Calculated properties

crystal & theory & remark & result \\
\hline
amorphous tin magnesium germanium oxide (Sn$_{0.6}$Mg$_{0.24}$Ge$_{0.16}$O$_{1.76}$) & r2SCAN+rVV10 & a learned potential made the glass; this method failed its lab check; its conductivities tend to be low & Allen-Feldman thermal conductivity (600 K) 0.949 W/(m K) \\
amorphous tantalum titanium zirconium yttrium oxide (Ta$_{0.31}$Ti$_{0.27}$Zr$_{0.27}$Y$_{0.15}$O$_{2.08}$) & r2SCAN+rVV10 & a learned potential made the glass; this method failed its lab check; its conductivities tend to be low & Allen-Feldman thermal conductivity (100 K) 0.413 W/(m K); Allen-Feldman thermal conductivity (150 K) 0.588 W/(m K); Allen-Feldman thermal conductivity (200 K) 0.717 W/(m K); Allen-Feldman thermal conductivity (250 K) 0.810 W/(m K); Allen-Feldman thermal conductivity (400 K) 0.963 W/(m K); Allen-Feldman thermal conductivity (500 K) 1.01 W/(m K) \\
amorphous zirconium niobium lanthanum oxide (Zr$_{0.5}$Nb$_{0.3}$La$_{0.2}$O$_{2.05}$) & r2SCAN+rVV10 & a learned potential made the glass; this method failed its lab check; its conductivities tend to be low & Allen-Feldman thermal conductivity (100 K) 0.443 W/(m K); Allen-Feldman thermal conductivity (150 K) 0.618 W/(m K); Allen-Feldman thermal conductivity (200 K) 0.744 W/(m K); Allen-Feldman thermal conductivity (250 K) 0.833 W/(m K); Allen-Feldman thermal conductivity (400 K) 0.973 W/(m K); Allen-Feldman thermal conductivity (500 K) 1.02 W/(m K) \\
amorphous Sb34Te66 & r2SCAN+rVV10 & a learned potential made the glass; this method failed its lab check; its conductivities tend to be low & Allen-Feldman thermal conductivity (600 K) 0.172 W/(m K) \\
a-Si:H (21 at.% H, 2.191 g/cm3) & r2SCAN+rVV10 & a learned potential made the glass; this method failed its lab check; its conductivities tend to be low & Allen-Feldman thermal conductivity (600 K) 0.676 W/(m K) \\
a-Al$_{27.9}$Sc$_{10.2}$Si$_{6.2}$O$_{27.8}$N$_{27.8}$ & r2SCAN+rVV10 & a learned potential made the glass; this method failed its lab check; its conductivities tend to be low & Allen-Feldman thermal conductivity (100 K) 0.518 W/(m K); Allen-Feldman thermal conductivity (150 K) 0.816 W/(m K); Allen-Feldman thermal conductivity (200 K) 1.04 W/(m K); Allen-Feldman thermal conductivity (250 K) 1.21 W/(m K); Allen-Feldman thermal conductivity (400 K) 1.48 W/(m K); Allen-Feldman thermal conductivity (500 K) 1.57 W/(m K) \\
a-Te-Ge-As-Se (21 at.% Ge, 18 at.% As and 14 at.% Se, balance Te) & r2SCAN+rVV10 & a learned potential made the glass; this method failed its lab check; its conductivities tend to be low & Allen-Feldman thermal conductivity (600 K) 0.131 W/(m K) \\
a-Al-Li-O (cation ratio Al:Li = 80:20) & r2SCAN+rVV10 & a learned potential made the glass; this method failed its lab check; its conductivities tend to be low & Allen-Feldman thermal conductivity (600 K) 1.80 W/(m K) \\